PBE0-D3(BJ)/SMD//B3LYP-D4 with no outer waters gives the aqueous conversion of [TeO(C6H5O7)(OH)3]²⁻ (octahedral, singlet, ligand bound by 1 alcohol O and 1 carboxyl O, protonated at carboxyl O) to [TeO(C6H4O7)(OH)2]²⁻ (octahedral, singlet, ligand bound by 1 alcohol O and 2 carboxyl O) (balanced by liquid water; ligand, in any protonation state: citrate) (remark: not checked against measurements) a Gibbs energy change under standard-state conditions at 25 °C of 9.9 kJ mol⁻¹.